Computed values

- *CH3CH2CHCH2 → *CH3CHCHCH2 + *H over Ir(111): rev-vdW-DF2 C-H separation at the saddle point for the dissociating bond 1.45 Å, imaginary frequency of the transition state (magnitude, rigid slab) 672 1/cm, net atomic Bader charges summed over the adsorbate in the transition state 0.08 e, ZPE(TS) − ZPE(reactant state) -0.12 eV